Computed values

Calculations on the gas-phase dissociative ionization e⁻ + GaBr3(PMe3) → GaBr3⁺ + PMe3 + 2 e⁻ with B2GP-PLYP-D3(BJ)//ωB97X-D3(BJ) (remark: not checked against measurements) yield a thermochemical threshold E$_{th}$(0 K) of 12.00 eV.
With B2GP-PLYP-D3(BJ)//ωB97X-D3(BJ), we obtain for electron-impact cracking of CHFClI gas to CHFCl⁺ + I + 2e⁻ (remark: this method's mean absolute error is over its lab check's limit) a thermochemical threshold E$_{th}$(0 K) of 10.41 eV.
With r2SCAN-D4//ωB97X-D3(BJ), we obtain for the gas-phase dissociative electron attachment e⁻ + SiMe3(CF3) → SiMe2(CF3) + CH3⁻ (remark: not checked against measurements) a thermochemical threshold E$_{th}$(0 K) of 3.82 eV.
With ωB97M-V//ωB97X-D3(BJ), we obtain for dissociative electron attachment to gas-phase InH$_{2}$(NiPr$_{2}$) yielding H⁻ and InH(NiPr$_{2}$) (remark: not checked against measurements) a thermochemical threshold E$_{th}$(0 K) of 2.31 eV.
Calculations on the gas-phase dissociative ionization e⁻ + AlH3(thf) → AlH2(thf)⁺ + H + 2 e⁻ (thf: tetrahydrofuran) with CCSD(T)//ωB97X-D3(BJ) (remark: not checked against measurements) yield a thermochemical threshold E$_{th}$(0 K) of 8.71 eV.
Calculations on the gas-phase dissociative ionization e⁻ + OEt → MeCHO + H⁺ + 2 e⁻ (parent molecule: ethoxyl radical) with r2SCAN-D4//ωB97X-D3(BJ) (remark: not checked against measurements; a structure keeps a stray imaginary mode) yield a thermochemical threshold E$_{th}$(0 K) of 14.46 eV.
With PBE0-D3(BJ)//ωB97X-D3(BJ), we obtain for the gas-phase dissociative ionization e⁻ + MnMe(CO) → Mn(CO) + CH3⁺ + 2 e⁻ (remark: not checked against measurements; a structure keeps a stray imaginary mode; a ligand is only loosely held, with no true bond) a thermochemical threshold E$_{th}$(0 K) of 12.44 eV.
Calculations on the gas-phase dissociative electron attachment e⁻ + AlH3(NHMe2) → AlH2(NHMe2)⁻ + H with PBE0-D3(BJ)//ωB97X-D3(BJ) (remark: not checked against measurements) yield a thermochemical threshold E$_{th}$(0 K) of 3.29 eV.
With ωB97M-V//ωB97X-D3(BJ), we obtain for Mo(CO)5⁻ formation from gaseous Mo(CO)5(N2) by electron-induced dipolar dissociation with loss of N2⁺ (remark: not checked against measurements; far from the other functionals) a thermochemical threshold E$_{th}$(0 K) of 14.95 eV.
With B2GP-PLYP-D3(BJ)//ωB97X-D3(BJ), we obtain for O⁻ formation from gaseous IrO(OH)$_{2}$ by electron-induced ion-pair dissociation, leaving Ir(OH)$_{2}$⁺ (remark: not checked against measurements; includes a large, rough spin-orbit shift) a thermochemical threshold E$_{th}$(0 K) of 12.05 eV.
With CCSD(T)//ωB97X-D3(BJ), we obtain for electron-impact cracking of SiH$_{2}$FI gas to SiHFI⁺ + H + 2e⁻ (remark: not checked against measurements) a thermochemical threshold E$_{th}$(0 K) of 11.58 eV.
With ωB97M-V//ωB97X-D3(BJ), we obtain for the gas-phase dissociative ionization e⁻ + GeMe(NMe2) → Ge(NMe2) + CH3⁺ + 2 e⁻ (remark: not checked against measurements) a thermochemical threshold E$_{th}$(0 K) of 12.45 eV.
Calculations on the gas-phase dissociative ionization e⁻ + SiCl(NHMe) → SiCl + NHMe⁺ (rearranged) + 2 e⁻ with B2GP-PLYP-D3(BJ)//ωB97X-D3(BJ) (remark: not checked against measurements) yield a thermochemical threshold E$_{th}$(0 K) of 10.23 eV.
With r2SCAN-D4//ωB97X-D3(BJ), we obtain for the gas-phase dissociative ionization e⁻ + Hf(CH2Ph)Cl3 → Hf(CH2Ph)Cl2⁺ (rearranged) + Cl + 2 e⁻ (remark: not checked against measurements) a thermochemical threshold E$_{th}$(0 K) of 10.80 eV.
With B2GP-PLYP-D3(BJ)//ωB97X-D3(BJ), we obtain for the gas-phase ion-pair formation e⁻ + TaClBr2 → TaBr2⁺ + Cl⁻ + e⁻ (remark: not checked against measurements; a ground state's spin is unsure) a thermochemical threshold E$_{th}$(0 K) of 8.76 eV.
With B2GP-PLYP-D3(BJ)//ωB97X-D3(BJ), we obtain for the gas-phase dissociative electron attachment e⁻ + GaMe2(PH3) → GaMe2⁻ + PH3 (remark: not checked against measurements) a thermochemical threshold E$_{th}$(0 K) of -0.62 eV.